At the r²SCAN+rVV10 level, a surface Ti atom (bonded to 9 Ti, and to 2 Cl and Mo of the adsorbate; level with the adsorbate-free surface's top heavy atom; one of 2 alike) beside the adsorbed product of the step MoCl5 → MoCl4* + Cl* on adsorbate-free Ti(0001) (adsorbate coverage of 0.84 per nm²) (remark: the product may have lower forms) shows a shortest bond length Ti-Ti of 2.80 Å, a longest bond length Ti-Ti of 3.03 Å, a bond length Ti-Cl (to the adsorbate) of 2.58 Å and a bond length Ti-Mo (to the adsorbate) of 2.67 Å.